Computed values

Formula  Case  Method  Longest Sc–C bond in the adsorbed species [angstrom]  Intramolecular C–C bond length of the adsorbed species [angstrom]
Sc(Me-amd)3 adsorbed on Al/Sc-terminated Al3Sc(111) precovered with 3.4 C2H5 per nm²  2.03 nm² cell, Me-amd: N,N'-dimethylacetamidinate  rev-vdW-DF2  2.63  1.51